Calculated properties

Crystal  Space group  Functional  L*  CIELAB a*  CIELAB yellow-blue coordinate b*  CIE 1976 a,b chroma
La8Au2In  C2/m  r2SCAN meta-GGA  85  -2  4  4
Ca5Si4  C2/m  r2SCAN meta-GGA  73  -4  -1  4
Sc3Pd4Ga2  C2/m  r2SCAN meta-GGA  71  9  1  9
NiCu5Zn  Cm  r2SCAN meta-GGA  85  0.00  4  4
SrPd2Bi2  P21/m  r2SCAN+rVV10  73  7  17  18
Ti3Mn2Au  P4/mmm  r2SCAN meta-GGA  74  4  2  5
β-ZrSi  -  r2SCAN meta-GGA  74  2  2  2
InTa2S6  P-3m1  r2SCAN meta-GGA  67  -3  -4  5